Computed values

Crystal	Theory	Minimum bond length from adsorbed-species carbon to surface rhodium [Å]	Minimum bond length from adsorbed-species oxygen to surface rhodium [Å]	Longest C-H bond length in the adsorbate [Å]	Longest intra-adsorbate C-C bond length [Å]	d(C–O) in the adsorbate [Å]
CH2CH(O)CCH adsorbed on the Rh (100) facet	rev-vdW-DF2	1.99	2.08	1.11	1.53	1.46